Calculated properties

r2SCAN+rVV10//rev-vdW-DF2 predicts that Ni(CH2CHCH2)Cp adsorbed on Al/Ni-terminated NiAl(110) (remark: the same calculation in rev-vdW-DF2 missed its lab check) has a formation energy (against Ni(CH2CHCH2)Cp(g)) of -0.67 eV and a formation energy relative to Ni(s), CH₄(g) and H₂(g) of 10.24 eV.
DFT (r2SCAN) gives a-InGaZnO₄ (cooled at 270 K/ps) with interstitial F (fluoride site in the -1 state, F–cation distances 2.04 Å (Zn) and 2.15 Å (In), EF at the CB edge, ref. ½F₂) (remark: a learned potential made the glass; not checked against measurements; one site in one model) a defect formation energy, q = -1 of -3.58 eV.
rev-vdW-DF2 gives SiN on Al-terminated Al₃Ti(110) (remark: this method missed its lab check) a formation energy referenced to gas-phase NH₃, SiH₄ and H₂ of -0.79 eV.
rev-vdW-DF2 predicts that the CH₂CHCHC/Ru(101̄1) adsorption system (remark: this method missed its lab check) has a reaction energy of formation from gaseous CH₄ and gaseous H₂ of 2.34 eV.
DD-PBE0 predicts that amorphous indium zinc oxide (In:Zn = 5:1 in atomic ratio) with interstitial oxygen (at a site where it rests at charge 0 as a peroxide ion, with O bonded to In at 2.11 Å, In at 2.27 Å, and O bonded to Zn at 2.15 Å, In at 2.23 Å, In at 2.23 Å, Fermi level at the conduction band minimum, against ½O2) (remark: a learned potential made the glass; not checked against measurements, and a related check on crystals missed; a single hole may be bound too weakly; one site in one model) has a defect formation energy, q = -1 of 0.58 eV.
optB88-vdW//rev-vdW-DF2 gives the CCHCHCHCCHC/Ir(111) adsorption system (remark: the same calculation in rev-vdW-DF2 missed its lab check) a reaction energy of formation from gaseous CH₄ and gaseous H₂ of 6.83 eV.
r2SCAN+rVV10//rev-vdW-DF2 predicts that Rh(CH3C(O)CHC(CH2)O)(acac)2 adsorbed on Rh(111) (acac: acetylacetonate) (remark: the same calculation in rev-vdW-DF2 missed its lab check; the slab's lower magnetic state isn't used) has an E_form using solid Rh and CH₄, H₂O and H₂ gases as references of 14.45 eV.
optB88-vdW//rev-vdW-DF2 gives the AlHI/Cu(111) adsorption system (remark: the same calculation in rev-vdW-DF2 missed its lab check; an adsorbate has partly split) an E_f relative to Al(s) and HI(g) of -2.02 eV.
r2SCAN+rVV10//rev-vdW-DF2 predicts that the CH₃C(CH)CH₃/W(110) adsorption system (remark: the same calculation in rev-vdW-DF2 missed its lab check) has a reaction energy of formation from gaseous CH₄ and gaseous H₂ of 1.98 eV.
RPBE//rev-vdW-DF2 predicts that NH* on the N-terminated ε-TaN(101̄1) surface (remark: the same calculation in rev-vdW-DF2 missed its lab check) has a reaction energy of formation from gaseous NH₃ and gaseous H₂ of -1.20 eV.
r2SCAN+rVV10//rev-vdW-DF2 gives silicon adatom on the (321) surface of molybdenum (remark: the same calculation in rev-vdW-DF2 missed its lab check) a reaction energy of formation from gaseous SiH₄ and gaseous H₂ of -1.89 eV.
r2SCAN+rVV10//rev-vdW-DF2 predicts that Al(CH3CH(CH2)CH3) adsorbed on Al-terminated Al3Ta(110) (remark: the same calculation in rev-vdW-DF2 missed its lab check) has a formation energy relative to Al(s), CH₄(g) and H₂(g) of 2.69 eV.
HSE06 (relaxed in HSE06) predicts that a-In-Ga-Zn-O (In:Ga:Zn = 2:1:2) containing an O_i defect (at a site where it rests at charge 0 as a peroxide ion, with O bonded to Ga at 1.88 Å, Zn at 2.01 Å, and O bonded to In at 2.12 Å, Zn at 2.16 Å, In at 2.50 Å, Fermi level at the conduction band minimum, against ½O2) (remark: a learned potential made the glass; not checked against measurements, and a related check on crystals missed; one site in one model) has a defect formation energy, q = 0 of 0.99 eV, a defect formation energy, q = -1 of 0.56 eV and a defect formation energy, q = -2 of -0.70 eV.
rev-vdW-DF2 predicts that SiCH3 adsorbed on Si-terminated PtSi(011) (axes b < a < c) (remark: this method missed its lab check) has a formation energy referenced to gas-phase CH₄, SiH₄ and H₂ of -0.21 eV.
rev-vdW-DF2 predicts that Al(CH3CH(CH2)CH3)(acac) adsorbed on Al-terminated RuAl(100) (acac: acetylacetonate) (remark: this method missed its lab check) has an E_form using solid Al and CH₄, H₂O and H₂ gases as references of 3.67 eV.
RPBE//rev-vdW-DF2 gives SiIN(C(CH₃)(NCH₃))(CH₃) adsorbed on Co/Si-terminated CoSi(100) (remark: the same calculation in rev-vdW-DF2 missed its lab check; an adsorbate has partly split; close to its periodic image, so may depend on the cell's size) an E_f vs. CH₄(g), NH₃(g), SiH₄(g), HI(g) and H₂(g) of 3.58 eV.
HISS gives one added water molecule (whole or as two hydroxyls) in amorphous In-Ga-Zn oxide (In:Ga:Zn = 3:1:2) (at a site beside a void where it rests at charge 0 as two hydroxyls, with O bonded to Ga at 2.10 Å, In at 2.31 Å, In at 2.42 Å, and O bonded to Ga at 1.93 Å, In at 2.12 Å, Zn at 2.40 Å, Fermi level at the conduction band minimum, against water vapour) (remark: a learned potential made the glass; not checked against measurements, and a related check on crystals missed; without dispersion; one site in one model; includes a lasting rearrangement of the glass) a defect formation energy, q = 0 of -0.95 eV.
HSE06 (relaxed in HSE06) predicts that O-site N in amorphous In-Ga mixed oxide ([In]:[Ga] = 1:1) (site: O, original coordination: 2 Ga (1.82, 2.01 Å) + 2 In (2.16, 2.20 Å), Fermi level: CBM, reference states: ½N₂ and ½O₂) (remark: a learned potential made the glass; not checked against measurements, and a related check on crystals missed; one site in one model; includes a lasting rearrangement of the glass) has a defect formation energy, q = -1 of 4.04 eV.
hybrid DFT (HSE06) predicts that a peroxy linkage formed by self-trapped holes (charge state +2) in an amorphous oxide of Ga and Zn in the atomic ratio 2:1 (located within a few Å of an O atom contributing to the VBM, whose bonds were originally 1.82 Å to Ga and 1.90 and 1.94 Å to Zn, εF at the CBM, relative to the defect-free host) (remark: a learned potential made the glass; not checked against measurements, and a related check on crystals missed; one site in one model) has a defect formation energy, q = +2 of 4.53 eV.
DFT (r2SCAN) predicts that interstitial hydrogen near the interface between amorphous HfO₂ and the underlying amorphous Al₂O₃ (0.8 Å from interface 2 in a-Al₂O₃, bonded to 1 O for q = +1 and to 2 Hf for q = -1, EF at the VBM of a-HfO₂, relative to H₂ molecules) (remark: one site in one model; its depth differs with its charge; not checked against measurements) has a formation energy (q = +1) of -2.12 eV.
RPBE//rev-vdW-DF2 predicts that CH3CH2C adsorbed on Si-terminated ZrSi2(021) (axes c < a < b) (remark: the same calculation in rev-vdW-DF2 missed its lab check) has a reaction energy of formation from gaseous CH₄ and gaseous H₂ of 2.89 eV.
hybrid DFT (HSE06) gives near-interface oxygen vacancy in a-Al₂O₃/a-InGa₃Zn₂O₈ (0.4 Å into the amorphous Al2O3 from interface 2, at a site bonded to 2 Al + 1 Ga + 1 In, Fermi level at the VBM of amorphous InGa3Zn2O8, against O2 molecules) (remark: one site in one model; a nearby site is lower; a lower state of another sort isn't counted; not checked against measurements) a formation energy (q = 0) of 5.41 eV.
hybrid DFT (HSE06) predicts that O vacancy close to the Si(110)/SiO₂ interface (depth 3.4 Å in a-SiO₂ from interface 2, site with 2 Si bonds, Fermi level at the Si valence-band maximum, referenced to O₂ molecules) (remark: one site in one model; probably a metastable form; not checked against measurements) has a formation energy (q = +1) of 6.28 eV.
DD-PBE0 predicts that N on O's site in amorphous In-Ga-Zn oxide (In:Ga:Zn = 5:1:3) (at an O site originally bonded to Zn at 1.99 Å, In at 2.08 Å, Zn at 2.12 Å, In at 2.19 Å, Fermi level at the conduction band minimum, against ½N2 and ½O2) (remark: a learned potential made the glass; not checked against measurements, and a related check on crystals missed; a single hole may be bound too weakly; one site in one model; may include the glass's own relaxation) has a defect formation energy, q = 0 of 4.57 eV.